compound  method  remark  result
one Na atom on free-standing pristine monolayer 1T-PtS2  HSE06+rVV10 on r2SCAN+rVV10 geometries  not checked against measurements  through-sheet diffusion barrier from where the atom lands 4.92 eV
one Ga atom on free-standing pristine monolayer 1T-TiS2  RPBE on r2SCAN+rVV10 geometries  not checked against measurements  through-sheet diffusion barrier from where the atom lands 3.22 eV
isolated Cd atom on a suspended pristine 1T-SnS2 monolayer  r2SCAN+rVV10  not checked against measurements  through-sheet diffusion barrier from where the atom lands 2.26 eV; ΔE‡ for passage through the sheet from the most stable site 3.38 eV
one Ga atom on free-standing monolayer 1H-WSe2 with two Se vacancies, one in each face and as close as they can be  RPBE on r2SCAN+rVV10 geometries  not checked against measurements  through-sheet diffusion barrier from where the atom lands 2.68 eV